DFT results

harmonic transition-state theory on rev-vdW-DF2 gives C6H6_ad + O_ad → cyclo[CCHCHCHCHCH]_ad + OH_ad on Ir(100) (remark: this method missed its lab check on barriers) a log10 of the forward rate constant in s⁻¹ (200 °C, per site at unit coverages) of 1.5, a log10 of the forward rate constant in s⁻¹ (300 °C, per site at unit coverages) of 3.4, a log10 of the forward rate constant in s⁻¹ (400 °C, per site at unit coverages) of 4.7 and a log10 of the backward rate constant in s⁻¹ (300 °C, per site at unit coverages) of 9.0.